First-principles data

We ran ωB97X-D3(BJ) on gaseous ReMe⁻ (sextet, anion of: methylrhenium) and found that its Hirshfeld partial charge on rhenium is -0.60 e, its Hirshfeld charge of the methyl ligand is -0.40 e, its unpaired spin population on rhenium from Hirshfeld analysis is 4.84 and its Hirshfeld spin population ρ<sub>s</sub>(CH₃) is 0.16.
We ran ωB97X-D3(BJ) on gaseous ReH (name: rhenium monohydride) and found that its Hirshfeld partial charge on rhenium is 0.07 e, its Hirshfeld partial charge on hydrogen is -0.07 e, its unpaired spin population on rhenium from Hirshfeld analysis is 3.98 and its unpaired spin population on hydrogen from Hirshfeld analysis is 0.02.
When gaseous ReOF3 (name: trifluorooxorhenium) is calculated with ωB97X-D3(BJ), the Hirshfeld partial charge on rhenium is 0.85 e, the Hirshfeld partial charge on oxygen is -0.24 e, the algebraically smallest Hirshfeld charge of an individual fluorine atom is -0.21 e, the highest net charge on an individual fluorine atom from Hirshfeld population analysis is -0.20 e, the unpaired spin population on rhenium from Hirshfeld analysis is 1.61 and the unpaired spin population on oxygen from Hirshfeld analysis is 0.05.
When gaseous ReO2Cl (name: chlorodioxorhenium) is calculated with ωB97X-D3(BJ), the Hirshfeld partial charge on rhenium is 0.58 e, the Hirshfeld charge on each O atom is -0.26 e and the Hirshfeld partial charge on chlorine is -0.07 e.
We ran ωB97X-D3(BJ) on gaseous ReO2Cl2 (name: dichlorodioxorhenium) and found that its Hirshfeld partial charge on rhenium is 0.72 e, its Hirshfeld charge on each O atom is -0.26 e, its Hirshfeld charge on each Cl atom is -0.10 e, its unpaired spin population on rhenium from Hirshfeld analysis is 0.69, its Hirshfeld spin on each O is 0.04 and its Hirshfeld spin on each Cl is 0.12.
When gaseous ReF2 (name: rhenium difluoride) is calculated with ωB97X-D3(BJ), the Hirshfeld partial charge on rhenium is 0.61 e, the Hirshfeld charge on each F atom is -0.30 e, the unpaired spin population on rhenium from Hirshfeld analysis is 4.65 and the Hirshfeld spin on each F is 0.17.
We ran ωB97X-D3(BJ) on gaseous ReO3H⁺ (doublet, rearranged, cation of: hydridotrioxorhenium) and found that its Hirshfeld partial charge on rhenium is 1.17 e, its algebraically smallest Hirshfeld charge of an individual oxygen atom is -0.19 e, its highest net charge on an individual oxygen atom from Hirshfeld population analysis is -0.13 e, its Hirshfeld partial charge on hydrogen is 0.28 e, its unpaired spin population on rhenium from Hirshfeld analysis is 0.91 and its lowest integrated spin density on a single O atom (Hirshfeld partitioning) is 0.02.
When gaseous ReO2(NH2) (name: amidodioxorhenium) is calculated with ωB97X-D3(BJ), the Hirshfeld partial charge on rhenium is 0.55 e, the Hirshfeld charge on each O atom is -0.30 e and the stockholder (Hirshfeld) charge on the amido ligand is 0.05 e.
We ran ωB97X-D3(BJ) on gaseous ReO2F2⁺ (singlet, cation of: difluorodioxorhenium) and found that its Hirshfeld partial charge on rhenium is 1.27 e, its Hirshfeld charge on each O atom is -0.09 e and its Hirshfeld charge on each F atom is -0.05 e.
We ran ωB97X-D3(BJ) on gaseous ReO(NH2)⁻ (doublet, anion of: amidooxorhenium) (remark: a ground state's spin is unsure) and found that its Hirshfeld partial charge on rhenium is -0.30 e, its Hirshfeld partial charge on oxygen is -0.44 e, its stockholder (Hirshfeld) charge on the amido ligand is -0.26 e, its unpaired spin population on rhenium from Hirshfeld analysis is 1.02, its unpaired spin population on oxygen from Hirshfeld analysis is -0.02 and its spin population of the amido fragment from Hirshfeld analysis is 0.00.
We ran ωB97X-D3(BJ) on gaseous Re(NH2) (name: amidorhenium) and found that its Hirshfeld partial charge on rhenium is 0.09 e, its stockholder (Hirshfeld) charge on the amido ligand is -0.09 e, its unpaired spin population on rhenium from Hirshfeld analysis is 3.82 and its spin population of the amido fragment from Hirshfeld analysis is 0.18.
When gaseous ReO2Me⁻ (doublet, anion of: methyldioxorhenium) is calculated with ωB97X-D3(BJ), the Hirshfeld partial charge on rhenium is 0.18 e, the Hirshfeld charge on each O atom is -0.46 e, the Hirshfeld charge of the methyl ligand is -0.26 e, the unpaired spin population on rhenium from Hirshfeld analysis is 0.87, the Hirshfeld spin on each O is 0.03 and the Hirshfeld spin population ρ<sub>s</sub>(CH₃) is 0.07.
When gaseous ReMe4⁺ (triplet, cation of: tetramethylrhenium) is calculated with ωB97X-D3(BJ), the Hirshfeld partial charge on rhenium is 0.69 e, the Hirshfeld charge per methyl ligand is 0.08 e, the unpaired spin population on rhenium from Hirshfeld analysis is 1.69 and the unpaired spin population on each methyl ligand from Hirshfeld analysis is 0.08.
When gaseous ReO(OH)⁺ (quartet, cation of: hydroxooxorhenium) is calculated with ωB97X-D3(BJ), the Hirshfeld partial charge on rhenium is 1.08 e, the Hirshfeld charge q of the O atom bonded only to the central Re is -0.14 e, the total Hirshfeld charge on the hydroxido ligand is 0.06 e, the unpaired spin population on rhenium from Hirshfeld analysis is 2.87, the Hirshfeld spin on the terminal O bound directly to the central Re is 0.04 and the Hirshfeld spin population on the hydroxo ligand is 0.09.